Within PBEsol on rescaled r2SCAN geometries (VASP), the Ag vacancy at the coherent twin boundary on (111) in Ag [Fm-3m] (relative to its site in the bulk) (remark: not checked against measurements) is found to have an E_seg (hexagonal stacking, 0.0 Å from the fault midplane) of 0.001 eV and a relative energy of the site with local cubic stacking at a distance of 2.4 Å from the middle of the fault of -0.001 eV.